When CsAu (#221) (-1% (001) biaxial strain) is calculated with GGA-PBEsol, the polycrystalline shear modulus in the Voigt-Reuss-Hill approximation is 8.46 GPa, the VRH Young's modulus is 21.62 GPa, the strain-induced change in total energy is 0.653 meV/atom, the mean in-plane normal stress in the tension-positive convention is -0.216 GPa and the ν (Hill average) is 0.278.

We ran GGA-PBEsol on alpha-MgH₂ (#136) (uniaxially strained by +1% along [110]) and found that its polycrystalline shear modulus in the Voigt-Reuss-Hill approximation is 32.58 GPa, its VRH Young's modulus is 80.35 GPa, its strain-induced change in total energy is 0.256 meV/atom, its ν (Hill average) is 0.233 and its polycrystalline longitudinal elastic wave velocity v_l is 8.059 km/s.

We ran PET-OMAD-S (machine-learned potential) on HfZr₂C₂N (#156) and found that its polycrystalline shear modulus in the Voigt-Reuss-Hill approximation is 158.7 GPa, its VRH Young's modulus is 386.9 GPa, its stiffness matrix element C11 is 433.5 GPa, its stiffness matrix element C12 is 120.2 GPa, its stiffness matrix element C13 is 138.4 GPa and its stiffness matrix element C33 is 406.8 GPa.

When RuSe₂ (#58) is calculated with PET-OMAD-S (machine-learned potential), the polycrystalline shear modulus in the Voigt-Reuss-Hill approximation is 77.38 GPa, the VRH Young's modulus is 194.6 GPa, the ν (Hill average) is 0.258, the polycrystalline longitudinal elastic wave velocity v_l is 5.442 km/s, the polycrystalline shear wave velocity is 3.110 km/s and the θ_D from the mean sound velocity is 393.2 K.